DFT results

Crystal; Symmetry; Functional; Remark; Formation enthalpy [eV per atom]
PdAu₃In; P3m1; SCAN; doubtful: it includes the strain energy of another functional's geometry; -0.1